Ta2O5 in Cmmm, -2% uniaxial strain along [010] by CHGNet 0.3.0 (machine-learned potential) -> lowest optical phonon at the zone centre (negative if imaginary) -68.30 cm⁻¹
GeSi3 in C2/m, #12, at 3 gigapascals by PET-OMat-S (machine-learned potential) -> lowest optical phonon at the zone centre (negative if imaginary) 87.33 cm⁻¹
CoAgAl2 in P4/mmm, #123, uniaxial strain ∥ [001]: -1% by r²SCAN -> lowest optical phonon at the zone centre (negative if imaginary) 94.69 cm⁻¹
W2SSe3 in P3m1, #156, uniaxial strain ∥ [1-100]: -1% by PBE+D3(BJ) -> lowest optical phonon at the zone centre (negative if imaginary) 27.69 cm⁻¹, mean electronic relative permittivity 12.79, long-wavelength refractive index (mean over directions) 3.577
Sn2Si4C5Ge in Cm, #8 by PET-OMAD-S (machine-learned potential) -> lowest optical phonon at the zone centre (negative if imaginary) 104.9 cm⁻¹
InGa3Se3S in P3m1, #156, biaxially strained by -2% in the (0001) plane by PBE+D3(BJ) -> lowest optical phonon at the zone centre (negative if imaginary) 18.91 cm⁻¹
Hg3Bi in Fm-3m, #225 by PBE -> lowest optical phonon at the zone centre (negative if imaginary) 40.68 cm⁻¹
SnS in P6_3mc, #186, using the PbS cell parameters by rev-vdW-DF2 -> lowest optical phonon at the zone centre (negative if imaginary) 35.40 cm⁻¹
anatase-type ZrO2, uniaxial strain ∥ [001]: -2.25% by PBEsol -> lowest optical phonon at the zone centre (negative if imaginary) 134.6 cm⁻¹, mean electronic relative permittivity 4.490, long-wavelength refractive index (mean over directions) 2.119, birefringence (extraordinary less ordinary index) -0.050 [experiment: unstrained ZrO2 (phase not stated): electronic permittivity 4.8 (from refractive index squared), refractive index 2.19 (average index), size of the birefringence 0.07]
K2PtBr4 in P4/mmm, #123, biaxially strained by +0.8% in the (001) plane by PBE -> lowest optical phonon at the zone centre (negative if imaginary) 41.70 cm⁻¹
Hf2CoPd3Si4 in C222 by MACE-MPA-0 (machine-learned potential) -> lowest optical phonon at the zone centre (negative if imaginary) 63.20 cm⁻¹
AlBNSb in P3m1, #156 by rev-vdW-DF2 -> lowest optical phonon at the zone centre (negative if imaginary) -48.88 cm⁻¹
ScBiAl2O6 in R3, #146, uniaxial strain ∥ [0001]: -1.6% by PBE -> lowest optical phonon at the zone centre (negative if imaginary) 123.1 cm⁻¹, mean electronic relative permittivity 5.295, long-wavelength refractive index (mean over directions) 2.301, birefringence (extraordinary less ordinary index) -0.018
AuCu2 in Fd-3m, #227, using the MgCu2 cell parameters by PET-OMat-S (machine-learned potential) -> lowest optical phonon at the zone centre (negative if imaginary) 31.14 cm⁻¹
wurtzite HgS by PBEsol -> lowest optical phonon at the zone centre (negative if imaginary) 24.71 cm⁻¹
CoSe in P6_3/mmc, #194, at 8 gigapascals by PET-OMat-S (machine-learned potential) -> lowest optical phonon at the zone centre (negative if imaginary) 111.8 cm⁻¹
FeSi-type RuSi, biaxially strained by +1.5% in the (001) plane by r²SCAN -> lowest optical phonon at the zone centre (negative if imaginary) 163.3 cm⁻¹
AgIn in C2/m, #12 by r²SCAN -> lowest optical phonon at the zone centre (negative if imaginary) 54.94 cm⁻¹
Ti3VO8 in P-4m2, #115 by PET-OMat-S (machine-learned potential) -> lowest optical phonon at the zone centre (negative if imaginary) 65.45 cm⁻¹
MnCo2 in P-3m1, #164 by MEAM (force field) -> lowest optical phonon at the zone centre (negative if imaginary) 108.6 cm⁻¹
HfZrN2 in C2/m, #12 by PET-OMat-S (machine-learned potential) -> lowest optical phonon at the zone centre (negative if imaginary) 108.6 cm⁻¹
Ti3Sn in Pm-3m by PBE -> lowest optical phonon at the zone centre (negative if imaginary) 155.5 cm⁻¹
TiHf2NbO8 in Cmmm, #65 by MACE-MPA-0 (machine-learned potential) -> lowest optical phonon at the zone centre (negative if imaginary) -48.89 cm⁻¹
ScY2AlO6 in R3, #146, using the ScIn2AlO6 cell parameters by SevenNet-l3i5 (machine-learned potential) -> lowest optical phonon at the zone centre (negative if imaginary) 160.2 cm⁻¹